According to SCAN+rVV10, the BaZnIn₃ (100) surface (space group I4mm, no. 107) (slab thickness = 7.1 Å) (remark: doubtful) has a density of states within about 0.2 eV of the Fermi level of 0.647 states/eV per atom.

According to GGA-PBEsol, the AgCu₃Au₄Sn₄ (010) surface (space group C2/m, no. 12) (slab thickness = 6.5 Å) (remark: doubtful: the k-mesh, or the interpolation on it, may be too coarse) has a work function of 4.47 eV.

At the r²SCAN level, the (010) surface of Pt6AuCu5 (space group Immm) (10.9 Å film) shows a mean distance to the nearest neighbour of 2.602 Å, a distance between the film's outermost nuclei of 10.55 Å and a shortest distance between two atoms of 2.540 Å.

At the r²SCAN level, the neutral In self-interstitial in Mg₉In₂Sn (space group P4/mmm, no. 123) (24-atom supercell, referenced to the pure elements) (remark: doubtful) shows a defect formation energy of 2.52 eV.